formula & space group & system & theory & result \\
\hline
CaZn2Si2 & I4/mmm & - & r²SCAN & spin polarization of the current (negative for minority spin) 0.00 %; minimum plasma frequency over all directions 3.44 eV; maximum plasma frequency over all directions 4.31 eV; ρλ 27.4 10⁻¹⁶ Ω m²; best-axis resistivity scaling figure of merit ρ$_0$ × λ 25.2 10⁻¹⁶ Ω m²; ρλ along the worst axis 33.1 10⁻¹⁶ Ω m² \\
NaInSb$_3$As & Pnma & temperature: 600, bands: hse06, carriers: electrons, doping: 19 & r2SCAN's bands fitted to HSE06's (with spin-orbit coupling) & HSE06+SOC band gap of the bands used 0.67 eV \\